Calculated properties

WNi3Zn2 (P4/mmm) by GGA-PBEsol -> density of electronic states g(E) within roughly 0.2 eV on either side of the Fermi level 0.558 states/eV per atom, Voigt–Reuss–Hill shear modulus 91.62 GPa, modulus of elasticity (Hill average) 238.4 GPa, C11 340.6 GPa, C12 123.1 GPa, C13 161.4 GPa
Y2Cu3Ga2 (C2/m, monoclinic) by GGA-PBEsol -> bulk modulus B 95 GPa
La3Ir2PtSn3 (P-62m), (10-10) surface, 13.0 Å film by GGA-PBEsol -> density of electronic states g(E) within roughly 0.2 eV on either side of the Fermi level 0.592 states/eV per atom
Ag12AlSn3 (P4/mmm, tetragonal) by PET-OMAD-S (machine-learned potential) -> formation energy from the elements -0.04 eV per atom
TaCu2Al (P4mm), Cd substituting for Al, 1 in 8 by MACE-MPA-0 (machine-learned potential) -> substitutional energy 1.36 eV
K2HOCl (P21/m) by GGA-PBEsol -> me* 0.45 m₀
TaIrO4(100) surface (C2/m, monoclinic), 17.8 Å slab by HSE -> average nearest-neighbor distance 1.924 Å, film thickness (nucleus to nucleus) 16.63 Å, minimum atomic pair distance r_min 1.777 Å
La3Rh2AgIn3 (P31m, trigonal), neutral antisite Rh on the La sublattice (Rh_La), periodic cell with 27 atoms by HSE (remark: doubtful: the average over energy may be far from the value at the Fermi level itself, and can even change the other way) -> density of electronic states g(E) within roughly 0.4 eV on either side of the Fermi level 0.486 states/eV per atom